First-principles data

According to HSE06+BSE, C4O7S (R3) has a binding energy E_bind of the lowest momentum-direct exciton of 0.904 eV, a spectral position of the lowest-energy bright exciton of 2.872 eV and a RI at 589 nm (incl. excitons) of 2.534.
According to HSE06+BSE, F6PTl (R-3) has a binding energy E_bind of the lowest momentum-direct exciton of 2.415 eV, a spectral position of the lowest-energy bright exciton of 5.532 eV and a RI at 589 nm (incl. excitons) of 1.516.